DFT results

1. RhIn₂ in Fm3̄m: r2SCAN shear modulus 32 GPa, Young's modulus 86 GPa
2. MnCo₃Al₄ in P4/mmm: r2SCAN shear modulus 105 GPa, Young's modulus 252 GPa
3. Sc₃ZrRu₂CuCd in C2/m: r2SCAN+rVV10 shear modulus 50.3 GPa, Young's modulus 133 GPa
4. Mn2As in P4/nmm: r2SCAN shear modulus 32 GPa, Young's modulus 83 GPa
5. Ni₂Pt₃ in P1̄: r2SCAN shear modulus 81 GPa, Young's modulus 218 GPa
6. Gd₃In₅O₁₂ in P31m: r2SCAN shear modulus 58 GPa, Young's modulus 154 GPa
7. CaV₂O₆ in C2/m: r2SCAN+rVV10 shear modulus 52 GPa, Young's modulus 130 GPa
8. W₂Fe₆C in Pmmm: r2SCAN shear modulus 102 GPa, Young's modulus 264 GPa
9. Ni3Fe2CrO7F in Imma: r2SCAN+U shear modulus 68 GPa, Young's modulus 180 GPa
10. Mn₃IrCu₄ in R3̄m: r2SCAN shear modulus 72 GPa, Young's modulus 185 GPa
11. Cu₃Ni₂Al₃S₈ in P1: r2SCAN shear modulus 33 GPa, Young's modulus 87 GPa
12. Sc₄Ir₂Zn₃Sn₄ in P4̄3m: r2SCAN+rVV10 shear modulus 42 GPa, Young's modulus 112 GPa
13. Y2CoNi in I41md: r2SCAN shear modulus 26 GPa, Young's modulus 69 GPa
14. ZrNbGe in I4/mmm: r2SCAN shear modulus 68 GPa, Young's modulus 177 GPa
15. Sr₈Mo₆O₂₁ in P1: r2SCAN shear modulus 66 GPa, Young's modulus 171 GPa
16. Ba2La2MgIr2O12 in R-3: r2SCAN shear modulus 56 GPa, Young's modulus 143 GPa
17. FeCo₂Pd₂Pt in Amm2: r2SCAN shear modulus 61 GPa, Young's modulus 166 GPa
18. Mg₃V₅O₈ in P4₂/mmc: r2SCAN+U shear modulus 112 GPa, Young's modulus 279 GPa
19. defect chalcopyrite ZnGa₂Se₄: r2SCAN+rVV10 shear modulus 29 GPa, Young's modulus 72 GPa
20. Co₃Ru₄Al in Im3̄m: r2SCAN shear modulus 95 GPa, Young's modulus 243 GPa
21. FeCoPd₂Pt₂ in Amm2: r2SCAN shear modulus 85 GPa, Young's modulus 225 GPa
22. 1T-Sc₂CCl₂ in P3̄m1: r2SCAN shear modulus 22 GPa, Young's modulus 54 GPa
23. L12 MnPd₃ in Pm3̄m: r2SCAN shear modulus 56 GPa, Young's modulus 150 GPa
24. ZnMo₂O₇ in C2: r2SCAN shear modulus 30 GPa, Young's modulus 77 GPa
25. cubic diamond (C): r2SCAN shear modulus 548 GPa, Young's modulus 1171 GPa [experimental value: shear modulus = 535.7 GPa (diamond, isotropic polycrystal average), Young's modulus = 1100 GPa (diamond, approximate value)]
26. Cs₂AgBi in Cmcm: r2SCAN+rVV10 shear modulus 5 GPa, Young's modulus 13 GPa
27. NbCr4Al8 in I4/mmm: r2SCAN shear modulus 87 GPa, Young's modulus 207 GPa
28. TiO₂ in P2₁/c: r2SCAN shear modulus 104 GPa, Young's modulus 270 GPa [experimental value: TiO2 (rutile, P42/mnm): shear modulus = 108.1 GPa, Young's modulus = 282 GPa (polycrystal, 298 K)]
29. BiPtRh2O6 in Cmmm: r2SCAN shear modulus 81 GPa, Young's modulus 215 GPa
30. Tm₅ZrMnCo₉Si₂ in R3m: r2SCAN shear modulus 54 GPa, Young's modulus 142 GPa
31. Nb3Fe10Ga7 in Immm: r2SCAN shear modulus 68 GPa, Young's modulus 176 GPa
32. CrB₂C₂ in Pnnm: r2SCAN shear modulus 159.8 GPa, Young's modulus 379 GPa